Computed values

Calculations on a nanosheet of WSSe with TPSS (remark: doubtful) yield an electron affinity (EA) of 3.33 eV.

Calculations on a nanosheet of Ge4S2SeTe with GGA-PBEsol (remark: doubtful) yield an electron affinity (EA) of 3.40 eV.

Calculations on a nanosheet of SnCdSe2 (+3% uniaxial strain along the shortest lattice vector) with HSE06@PBE (remark: doubtful) yield an electron affinity (EA) of 4.06 eV.

With HSE06@PBE, we obtain for a sheet of Sb2Te3 an electron affinity (EA) of 4.00 eV.